Hf2N2Se (space group Immm), fixed Hf2N2S cell; DFT (LDA); calculated bandgap energy 1.78 eV
WO2 (space group R3m); HSE06+D3(BJ); calculated bandgap energy 1.64 eV
LaSrSb2As2 (space group Amm2); LDA+U; calculated bandgap energy 0.00 eV
HfZrO4 (space group Cmmm), at 9 GPa; revM06; calculated bandgap energy 7.55 eV
TaRuAs (space group F-43m), (111) in-plane biaxial strain of +1.5%; evGW0@r²SCAN; calculated bandgap energy 0.74 eV
Cu4Sn2S2TeSe3 (space group P1); DFT-HSE06; calculated bandgap energy 0.56 eV
SbInS3 (space group R3c); DFT-r2SCAN; calculated bandgap energy 1.42 eV
ErAuCu4 (space group F-43m), (001) in-plane biaxial strain of +2.4%; DFT-HSE06; calculated bandgap energy 0.00 eV